crystal	system	theory	remark	result
a-GaZnO (Ga:Zn = 1:5)	O atom (bonded to 1 Ga and 3 Zn; 2.82 Å from the defect) at an O vacancy holding one H (charge +1; as H on metal; the missing O was bonded to 2 Ga and 1 Zn; nearest metals Ga at 1.7 Å, Zn at 2.0 Å, Ga at 2.9 Å, Zn at 3.1 Å and Ga at 3.4 Å)	LAK on r2SCAN geometries	such values missed their lab check; a learned potential made the glass	¹⁷O quadrupolar coupling constant C_Q -3.19 MHz
a-InGaO (In:Ga = 1:2)	O atom (bonded to 3 Ga at 1.78 to 1.94 Å), defect-free, quenched sample 3	LAK on r2SCAN geometries	such values missed their lab check; a learned potential made the glass	¹⁷O quadrupolar coupling constant C_Q 4.78 MHz
a-GaZnO (Ga:Zn = 5:1)	O atom (bonded to 2 Ga and 1 Zn; 3.62 Å from the defect) at interstitial H (charge -1; as a hydroxyl; nearest metals Ga at 2.3 Å, Ga at 2.4 Å, Ga at 2.6 Å, Ga at 2.7 Å and Zn at 3.1 Å)	LAK on r2SCAN geometries	such values missed their lab check; a learned potential made the glass; metals trap two of the electrons	¹⁷O quadrupolar coupling constant C_Q 4.90 MHz
a-In–Ga–Zn–O with cation ratio In:Ga:Zn = 1:1:2	O atom (bonded to 1 In, 1 Ga and 2 Zn; 3.92 Å from the defect) at an O vacancy (charge 0; the missing O was bonded to 1 In and 2 Zn; nearest metals Zn at 1.9 Å, Zn at 2.0 Å, Ga at 2.7 Å, In at 2.7 Å and Zn at 3.5 Å)	r²SCAN	such values missed their lab check; a learned potential made the glass	¹⁷O quadrupolar coupling constant C_Q -2.95 MHz; quadrupolar asymmetry parameter ηQ 0.70
a-In–Ga–Zn–O with cation ratio In:Ga:Zn = 5:1:3	O atom (bonded to 3 In and 1 Zn; 1.86 Å from the defect) at an O vacancy (charge +2; the missing O was bonded to 2 In and 2 Zn; nearest metals In at 2.1 Å, Zn at 2.4 Å, In at 2.6 Å, Zn at 2.8 Å and Zn at 2.8 Å)	r²SCAN	such values missed their lab check; a learned potential made the glass; includes a lasting rearrangement of the glass	¹⁷O quadrupolar coupling constant C_Q 2.61 MHz; quadrupolar asymmetry parameter ηQ 0.85
amorphous In-Ga-Zn oxide (In:Ga:Zn = 5:1:6)	O atom (bonded to 1 In and 3 Zn; 2.59 Å from the defect) at interstitial H (charge -1; as H on metal; nearest metals Zn at 1.7 Å, Zn at 1.8 Å, Zn at 2.9 Å, Zn at 2.9 Å and In at 3.1 Å)	LAK on r2SCAN geometries	such values missed their lab check; a learned potential made the glass; usually not the lowest form at this charge	¹⁷O quadrupolar coupling constant C_Q 1.73 MHz
a-InGaO (In:Ga = 2:1)	O atom (bonded to 3 In at 2.09 to 2.16 Å), defect-free, quenched sample 3	r2SCAN with semicore states	such values missed their lab check; a learned potential made the glass	¹⁷O quadrupolar coupling constant C_Q 4.65 MHz
a-InGaO (In:Ga = 1:5)	O atom (bonded to 3 Ga; 3.28 Å from the defect) at interstitial H (charge -1; as a hydroxyl; nearest metals Ga at 2.3 Å, Ga at 2.6 Å, In at 2.7 Å, Ga at 2.8 Å and Ga at 3.1 Å)	r²SCAN	such values missed their lab check; a learned potential made the glass; metals trap two of the electrons, and in HSE06 such forms are almost never as stable as charge +1	¹⁷O quadrupolar coupling constant C_Q 4.77 MHz; quadrupolar asymmetry parameter ηQ 0.46